Rh$_{12}$TiAl$_{3}$ [Fmm2] was studied in r²SCAN, where its density equals 10.24 g/cm³, its mean distance to the nearest neighbour equals 2.662 Å, its lattice constant a equals 8.749 Å, its lattice constant b equals 10.90 Å, its lattice constant c equals 9.275 Å and its mean distance from Al to its 12 nearest neighbours equals 2.693 Å.
Cu8Si3Ge [I4mm] was studied in r²SCAN, where its density equals 7.134 g/cm³, its mean distance to the nearest neighbour equals 2.388 Å, its lattice constant a equals 5.146 Å, its lattice constant c equals 11.70 Å, its mean distance from Ge to its 9 nearest neighbours equals 2.530 Å and its mean distance from Si to its 9 nearest neighbours equals 2.504 Å.
Ta$_{2}$RuCoNi$_{4}$ [Cmmm] was studied in r²SCAN, where its density equals 12.70 g/cm³, its mean distance to the nearest neighbour equals 2.554 Å, its lattice constant a equals 7.268 Å, its lattice constant b equals 7.534 Å, its lattice constant c equals 3.615 Å and its mean distance from Co to its 12 nearest neighbours equals 2.578 Å.
Within HSE, ordered BaTe$_{0.25}$Se$_{0.75}$ [Im$\bar{3}$m] is found to have a density of 5.760 g/cm³, a mean distance to the nearest neighbour of 3.497 Å, a lattice constant a of 8.077 Å, a mean distance from Te to its 8 nearest neighbours of 3.497 Å and a mean distance from Se to its 8 nearest neighbours of 3.497 Å.